## gas-phase ligand exchange MoO2(acac)2 + Al(CH3)2Cl → MoO2(acac)Cl + Al(acac)(CH3)2, acac: acetylacetonate
PW6B95-D3(BJ)//ωB97X-D3(BJ) results
remark: not checked against measurements
ΔH‡ (298 K, singlet path, vs. separated reactants): -75.4 kJ mol⁻¹